At the r²SCAN+rVV10 level, monoclinic SnNbSSe3 (space group Cm) shows an E_f of -0.70 eV/atom.
According to DFT (LDA), Ti2CrRu (space group Fm-3m) has a mean density of states in a window of roughly ±0.2 eV centred on E_F of 1.104 states/eV per atom, an average band velocity magnitude at E_F of 3.991 10⁵ m/s and a maximum local spin moment of 0.000 μ_B.